We ran HSE06 on interstitial O atom in the vicinity of the a-SiO2/a-InGaZnO4 interface (a-InGaZnO4 side, 3.0 Å from interface 2, nearest neighbors 1 In and 1 O (q = +1), 3 In (q = -2)) (remark: one site in one model; a metastable level; not converged with the cell's size; its depth differs with its charge; this method missed its lab check) and found that its defect level (-1/-2) above EV of a-InGaZnO4 is 1.51 eV, its CTL (-1/-2) depth below the a-InGaZnO4 CBM is 1.11 eV, its defect level (-1/-2) above EV of a-SiO2 is 2.68 eV and its CTL (-1/-2) depth below the a-SiO2 CBM is 4.79 eV.
We ran HISS on missing O atom near the interface of amorphous HfO2 with amorphous InGaZnO4 (d = 0.7 Å from interface 1 into a-InGaZnO4, first shell 1 Hf / 1 In / 1 Zn) (remark: one site in one model; a metastable level in HSE06; the glass itself may hold the carrier; a nearby site is lower; a lower state of another sort isn't counted; the same calculation in HSE06 missed its lab check) and found that its defect level (+1/0) above EV of a-InGaZnO4 is 2.76 eV.
When Sn_Ga with added H near the a-Al2O3/a-InGaZnO4 interface (distance from interface 1 into the amorphous InGaZnO4: 0.6 Å) is calculated with r2SCAN (remark: one site in one model; a metastable level in HSE06; the glass itself may hold the carrier; includes a wider rearrangement of the stack; the same calculation in HSE06 missed its lab check), the defect level (+1/0) above EV of a-InGaZnO4 is 0.73 eV.